Computed values

| Crystal | Symmetry | System | Functional | Remark | Result |
|---|---|---|---|---|---|
| KNF5 | P-1 | (11-1) surface | r2SCAN meta-GGA | perhaps lowered by a distortion | surface energy 0.2 J/m2 |
| Mg2CdTe3 | Cmc21 | (110) surface | r2SCAN meta-GGA | - | surface energy 0.3 J/m2 |
| Cu2 Hg1 Tm2 | #127 | (110) slab | r2SCAN meta-GGA | - | surface energy 1.4 J/m2 |
| Ag1 Ba1 Tb1 Te3 | #63 | - | r2SCANh | 4f levels left out | calculated band gap 1.5 eV |
| Ga2 Se1 Si1 | #122 | - | r2SCAN meta-GGA | - | density 4.42 g/cm³; energy above competing phases 37 meV/atom; cohesive energy 3.53 eV/atom |
| Au2 Ca1 Cd5 | #71 | - | r2SCAN meta-GGA | - | calculated band gap 0.0 eV |
| La2 Li1 O6 Ru1 | #14 | - | r2SCAN+U | - | shear modulus 60 GPa; Young's modulus 151 GPa |
| Sr2NbO4 | Cmce | (100) surface | r2SCAN meta-GGA | - | surface energy 1.0 J/m2 |
| C1 Si7 | #215 | - | r2SCAN+rVV10 | - | volume 17 Å³/atom |
| Ge1 Nd1 Zn1 | #194 | (10-14) slab | RPBE | - | adsorption energy of whole CO2 in RPBE -1.31 eV |
| Li2PO2N | Cmc21 | - | r2SCAN+rVV10 | - | shear modulus 64 GPa; Young's modulus 157 GPa |
| Ir1 Li12 Pa3 Se16 | #1 | - | r2SCAN meta-GGA | the magnetic order is undecided | largest atomic moment 0.63 μB; magnetisation 0.03 T; lead of parallel spins over the best other order -2 meV per magnetic atom |